Simulation summary

Crystal; Symmetry; Case; Theory; Remark; Calculated surface band gap [eV]
LiBa2Cu3O6; Fmmm, no. 69; (001)-oriented surface, terminated by a half-occupied layer of Ba over 2 O; r²SCAN; -; 0.16
RbHoSe2; R-3m, no. 166; (10-14)-oriented surface, terminated by Se over RbHo; r2SCAN+rVV10; 4f levels left out; 2.25
CaAs2O6; P-31m; (10-10) surface, ending in 2 O over As; r²SCAN; -; 3.90
Ruddlesden–Popper Sr3Ti2O7; -; (110)-oriented surface, terminated by a half-occupied layer of O over Sr3Ti2O3; r²SCAN; -; 2.35
Sr3Fe2O5; Immm, no. 71; (011)-oriented surface, terminated by a half-occupied layer of O over Fe, O and Sr; r2SCAN+U; -; 1.34
Ca2SiSe4; Pnma; (100) surface, ending in Ca over 2 Se; r2SCAN+rVV10; -; 2.04
BaGdFe2O5; Pmma, no. 51; (201)-oriented surface, terminated by a half-occupied layer of Ba over 2 O; r2SCAN+U; -; 1.32
SrMn(SO4)2; R-3, no. 148; (10-14)-oriented surface, terminated by O over O and O; r2SCAN+U; -; 4.98
ordered Mg0.5Zn0.5O; R-3m, no. 166; (11-20)-oriented surface, terminated by MgZnO2 over MgZnO2; r²SCAN; -; 1.79
DyCl3; Cmcm, no. 63; (021)-oriented surface, terminated by Cl over Dy; r2SCAN+rVV10; 4f levels left out; 3.97
C4H7N8NaO3; P-1, no. 2; (10-1)-oriented surface, terminated by 2 N over Na; r2SCAN+rVV10; -; 3.79
ordered Cd0.5Zn0.5Te; I-42d, no. 122; (101)-oriented surface, terminated by a half-occupied layer of Te over Zn; r2SCAN+rVV10; -; 0.89